We ran r2SCAN meta-GGA on the (010) scandium oxide surface (space group #38) and found that its specific surface energy is 0.96 J/m^2. When the (100) Pd3Zn2 surface (space group #65) is calculated with r2SCAN meta-GGA, the specific surface energy is 1.52 J/m^2. When the (01-11) Tl3AsS3 surface (space group #160) is calculated with r2SCAN+rVV10, the specific surface energy is 0.36 J/m^2. We ran r2SCAN meta-GGA on the (01-12) Li2Ga3N3H2 surface (space group #160) and found that its specific surface energy is 1.42 J/m^2.